Simulation summary

(100)-oriented Au2LaZn2 surface in I4/mmm, tetragonal, film 6.1 angstroms in thickness
functional: DFT-r2SCAN
work function Φ: 3.57 eV

Zr10NiSnSb4 in C2, neutral Sn-on-Zr antisite (6-fold site), 32-atom cell, from the pure elements
functional: r²SCAN-L
remark: doubtful: it includes the strain energy of another functional's geometry
formation enthalpy: 1.62 eV

Al3CoNiRh in P3m1, trigonal
functional: DFT-r2SCAN
DOS within ~0.2 eV of E_F: 0.269 states/eV per atom
spin polarization ratio near the Fermi energy: 44.80 %
largest local spin magnetic moment μ_spin: 1.135 μ_B

(001)-oriented NbTa4 surface in I4/m, tetragonal, film 6.6 angstroms in thickness
functional: DFT-PBEsol
DOS within ~0.2 eV of E_F: 1.476 states/eV per atom

(10-10)-oriented GaHf3Sb2Zr3 surface in P-62m, hexagonal, film 6.5 angstroms in thickness
functional: DFT-PBEsol
DOS within ~0.2 eV of E_F: 1.295 states/eV per atom

(100)-oriented Ca3Rh surface in Pnma, orthorhombic, film 7.6 angstroms in thickness
functional: DFT-PBEsol
remark: doubtful
DOS within ~0.2 eV of E_F: 0.649 states/eV per atom

(010)-oriented CdRb2S4Zn2 surface in C2/m, monoclinic, film 5.8 angstroms in thickness
functional: DFT-PBEsol
ionization potential (IP): 3.74 eV

TaW2S6 in Cm, N substituting for S (site 1 of 6), 1 in 30
functional: r²SCAN+D3(BJ)
a: 12.33 Å
lattice constant b: 3.218 Å
c-axis length: 9.619 Å
doped-site bond distance d_avg, averaged over the 3 nearest neighbours: 1.996 Å
change in cell volume per atom: -0.253 %

(010)-oriented Cl2FRb surface in Cm, monoclinic, film 9.2 angstroms in thickness
functional: GAM
EA: 3.47 eV

Ba3Ir2O9Sc in P-3m1, trigonal
functional: DFT-r2SCAN
DOS within ~0.4 eV of E_F: 0.312 states/eV per atom
spin polarization ratio near the Fermi energy: -76.38 %
largest local spin magnetic moment μ_spin: 0.874 μ_B

Cd2Hg2ZnS5 in I-4m2, (100) surface, 8.1 Å film
functional: DFT-r2SCAN
EA: 4.45 eV

CoHf3Si3 in C2/m, monoclinic, substitutional antimony impurity at the silicon site (Sb_Si) (next to 3 Co, 5 Hf and 1 Si), 8.33% Sb substitution
functional: DFT (LDA)
remark: doubtful: the average over energy may be far from the value at the Fermi level itself, and can even change the other way
DOS within ~0.4 eV of E_F: 0.537 states/eV per atom